DFT results

| compound | symmetry | case | functional | remark | result | expt. |
|---|---|---|---|---|---|---|
| hexagonal WTaS2Te2 | P-6m2 | Nb_Ta defect, 25% Nb | PBEsol+DMFT | - | largest lasting moment of a d shell in the paramagnet 0.223 μB; largest instantaneous moment of a d shell 1.703 μB | - |
| monoclinic MnSc2S4 | C2/m | Cl_S defect (4-fold site), 1 in 16 | DFT-LDA | doubtful | net spin moment of the cell 0.308 μB; largest spin moment on one atom 4.489 μB | - |
| trigonal SnHfSe2Te2 | P3m1 | - | mBEEF | - | density of states within about 0.4 eV of the Fermi level 0.170 states/eV per atom | - |
| CsAgTeS3 | P21/c | Sb substituting for S (site 3 of 3), 1 in 12 | PBEsol+D3(BJ) | doubtful: it includes the strain energy of another functional's geometry | substitution energy 2.24 eV | - |
| monoclinic Ga4In3P5As2 | Cm | - | DFT (r2SCAN) | - | computed widest gap near the Fermi level 0.703 eV; computed gap between filled and empty levels 0.703 eV | - |
| monoclinic Cu3Co (010) | C2/m | 4.9 Å film | hybrid DFT (HSE06) | doubtful | spin polarisation near the Fermi level -0.62 % | - |
| monoclinic Mo3W2S5Se5 | Cm | Se_Mo⁰ defect (next to 1 S and 5 Se), 30-atom cell | r2SCAN+D3(BJ) | - | mean outward shift of the defect site's first shell of neighbours 0.106 Å; largest shift of a host atom 0.195 Å | - |
| tetragonal Ga3Ti2 (110) | P4/m | 4.4 Å film | DFT (r2SCAN) | - | work function 3.78 eV | - |
| Zr2NbMo3N6 | P312 | - | DFT (r2SCAN) | - | density of states within about 0.4 eV of the Fermi level 0.381 states/eV per atom | - |
| cubic IrRuTaSc | F-43m | v_Ta⁰ defect, 32-atom cell, from the pure elements | hybrid DFT (HSE06) | doubtful: it includes the strain energy of another functional's geometry | formation energy 0.19 eV | - |
| rhombohedral Ti2MgC (11-20) | R-3m | 9.2 Å film | hybrid DFT (HSE06) | doubtful: it includes the strain energy of another functional's geometry | surface energy 2.30 J/m² | - |
| tetragonal AlPt3 | I4/mcm | Fe_Al defect, 1 in 8 | N12 | doubtful: it includes the strain energy of another functional's geometry | substitution energy 2.52 eV | - |
| Ga2NAs | Cm | neutral Ga vacancy (next to 2 N), 32-atom cell | DFT (PBEsol) | - | density of states within about 0.4 eV of the Fermi level 0.144 states/eV per atom | - |
| monoclinic TlCl2Br | Cm | 2D sheet, 1 layer | HISS+SOC | doubtful | electron affinity 5.03 eV | - |
| rhombohedral SnPd5 (10-10) | R32 | 4.2 Å film | hybrid DFT (HSE06) | doubtful: it includes the strain energy of another functional's geometry | surface energy 1.45 J/m² | - |
| NaCl-type radium oxide | - | substitutional Y on the Ra site, 1/16 substitution | MS-B86bl | doubtful: it includes the strain energy of another functional's geometry | substitution energy -0.84 eV | - |
| monoclinic IrAsTe (110) | P2_1/c | 13.1 Å film | DFT-LDA | - | work function 4.87 eV | - |
| orthorhombic Ga5Sb3Se3 | Pmm2 | - | PET-OMat-S (machine-learned potential) | - | formation energy -0.31 eV per atom | - |
| rhombohedral ScYLa2 (11-20) | R3m | 3.5 Å film | r2SCAN+SOC | - | density of states within about 0.2 eV of the Fermi level 2.201 states/eV per atom | - |
| trigonal Bi2In2Se5 | P-3m1 | Pb_In defect, 1 in 14 | rVV10 | - | lattice constant a 4.245 Å; lattice constant c 16.66 Å; change in volume per atom 1.371 % | - |
| VCoSi | R-3m | - | SevenNet-0 (machine-learned potential) | - | bulk modulus 195 GPa | - |
| Ga6Te3SeS2 | Cm | Sn substituting for Ga (site 4 of 6), 1 in 18 | MVS | - | computed widest gap near the Fermi level 1.728 eV; computed gap between filled and empty levels 0.000 eV | - |
| orthorhombic K3H2F (100) | Immm | 5.8 Å film | DFT (r2SCAN) | - | ionization potential 3.62 eV | - |
| monoclinic Sn3S4Se2 | C2/m | 2D sheet, 1 layer | DFT-LDA | - | computed smallest direct gap 0.922 eV | - |
| trigonal Ga2In2MgBa | P-3m1 | - | DFT (PBEsol) | - | formation energy -0.33 eV per atom | - |
| trigonal CrMgRbF6 | P312 | - | SevenNet-0 (machine-learned potential) | - | volume 17.0 Å³ per atom | - |
| monoclinic SnHgCu2SSe3 | Cm | In_Sn defect, 1 in 4 | hybrid DFT (HSE06) | - | substitution energy 0.02 eV | - |
| Pb4S2SeTe | C2/m | (100) surface, 7.0 Å film | DFT (PBEsol) | - | surface energy 0.63 J/m² | - |
| tetragonal Ni7Ge2Si | I4/mmm | - | PET-OMat-S (machine-learned potential) | - | lowest optical phonon at the zone centre (negative if imaginary) 117.3 cm⁻¹ | - |
| orthorhombic AgTl3Rb2O2S | Pmm2 | - | MS0 | - | formation energy -0.55 eV per atom | - |
| orthorhombic WMg3N4 | Pmn2_1 | Ta_W defect, 1 in 4 | hybrid DFT (HSE06) | - | computed widest gap near the Fermi level 4.030 eV; computed gap between filled and empty levels 0.456 eV; net spin moment of the cell 1 μB; largest spin moment on one atom 0.234 μB | - |
| orthorhombic ScYO3 | Pnma | Cd_Sc defect, 1 in 8 | DFT (r2SCAN) | - | computed widest gap near the Fermi level 4.458 eV; computed gap between filled and empty levels 0.000 eV | ScYO3 (phase not stated): band gap 5.8 eV (film, co-sputtered on Ge) |